Calculated properties

formula, space group, case, method, remark, result
rhombohedral ordered In0.875Al0.125P0.75As0.25, R3m, "neutral missing phosphorus atom (V_P) (site 6 of 6), 48-atom cell", r²SCAN+rVV10, doubtful, net spin magnetic moment per cell 0.333 μB; largest single-site spin moment (m_max) 0.039 μB
cubic Ba2InO6Os, Fm-3m, "neutral barium antisite on the indium site (Ba_In), 40-atom cell", GAM, not the ground state, net spin magnetic moment per cell 11 μB; largest single-site spin moment (m_max) 1.978 μB
monoclinic AgGaO8Se2, C2/m, "neutral silver antisite on the gallium site (Ag_Ga), 48-atom cell", r²SCAN-L, -, net spin magnetic moment per cell 2 μB; largest single-site spin moment (m_max) 0.570 μB
tetragonal BeO, P42/mnm, "gold dopant on a beryllium site (Au_Be), 1 in 32", PBEsol, -, net spin magnetic moment per cell 1 μB; largest single-site spin moment (m_max) 0.418 μB
c-BN, -, "nickel dopant on a boron site (Ni_B), 1 in 27", r²SCAN+rVV10, -, net spin magnetic moment per cell 3 μB; largest single-site spin moment (m_max) 1.560 μB
delafossite CuInO2, R-3m, "Nb substituting for In, 14.3% Nb", r2SCAN, "doubtful: the moment doesn't fit the electron count, so bands are partly filled on this k-mesh", net spin magnetic moment per cell 0.888 μB; largest single-site spin moment (m_max) 0.728 μB
chalcopyrite BCuS2, -, "manganese dopant on a boron site (Mn_B), 1 in 8", PBEsol, -, net spin magnetic moment per cell 4 μB; largest single-site spin moment (m_max) 3.344 μB
tetragonal In2SnTe, I-42d, "neutral indium antisite on the tin site (In_Sn), 32-atom cell", PBEsol, doubtful, net spin magnetic moment per cell 0.485 μB; largest single-site spin moment (m_max) 0.051 μB
cubic Al2CuO4, Fd-3m, -, r2SCAN, -, net spin magnetic moment per cell 8 μB; largest single-site spin moment (m_max) 0.672 μB
scheelite LuO4V, -, "lanthanum dopant on a vanadium site (La_V), 12.5% La", AM05+U, -, net spin magnetic moment per cell 1.999 μB
SbS, P-3m1, "neutral Sb-on-S antisite (site 3 of 3), 36-atom cell", rev-vdW-DF2, doubtful, net spin magnetic moment per cell 0.382 μB; largest single-site spin moment (m_max) 0.022 μB
rhombohedral Al5As6In2Sb, R3m, "silicon dopant on an arsenic site (Si_As) (site 3 of 6), 16.7% Si", BLYP, doubtful, net spin magnetic moment per cell 0.100 μB; largest single-site spin moment (m_max) 0.059 μB
wolframite-type MgO4W, P2/c, "zinc dopant on a tungsten site (Zn_W), 1 in 4", PBEsol, -, net spin magnetic moment per cell 4 μB; largest single-site spin moment (m_max) 0.850 μB
monoclinic Sc2SrTe4, P21/m, "chlorine dopant on a tellurium site (Cl_Te) (next to 3 Sc), 1 in 16", HSE06, doubtful, net spin magnetic moment per cell 0.000 μB; largest single-site spin moment (m_max) 0.000 μB
ilmenite CdO3Sn, R-3, "gadolinium dopant on a cadmium site (Gd_Cd), 1 in 8", PBEsol+SOC, doubtful, net spin magnetic moment per cell 6.924 μB; largest single-site spin moment (m_max) 6.730 μB; maximum absolute site-resolved orbital moment m_orb 0.022 μB
rhombohedral IrO6Sr4, R-3c, "silver dopant on an iridium site (Ag_Ir), 1 in 4", r²SCAN+rVV10, -, net spin magnetic moment per cell 6 μB; largest single-site spin moment (m_max) 0.747 μB